Computed values

Task: estimate the DFT (r2SCAN) result for the (100) surface of BaPt2Ga2 (P4/nmm) (4.4 Å film) (remark: doubtful).
Answer: density of states within about 0.2 eV of the Fermi level 0.378 states/eV per atom